At the PBE+U level, V substituting for Ti in BaTiO3 [Amm2] (1 in 6) shows a net spin magnetization integrated over the cell of 1 μB and a maximum atom-resolved spin moment of 0.952 μB.
At the GGA-PBEsol level, Te incorporated on the I sublattice (site 1 of 3) in ordered AgBr0.25I0.75 [P3m1] (1 in 12) (remark: doubtful: the moment doesn't fit the electron count, so bands are partly filled on this k-mesh) shows a net spin magnetization integrated over the cell of 0.555 μB and a maximum atom-resolved spin moment of 0.094 μB.
At the GGA-PBE level, N incorporated on the O sublattice (site 1 of 4) in ordered Cd0.25Zn0.75O [P3m1] (6.25% N) (remark: doubtful: the moment doesn't fit the electron count, so bands are partly filled on this k-mesh) shows a net spin magnetization integrated over the cell of 0.737 μB and a maximum atom-resolved spin moment of 0.119 μB.
According to r²SCAN, P substituting for O (next to 3 Cd and 1 Zn) in CdZn2O3 [P63mc] (1 in 18) has a net spin magnetization integrated over the cell of 1.094 μB and a maximum atom-resolved spin moment of 0.327 μB.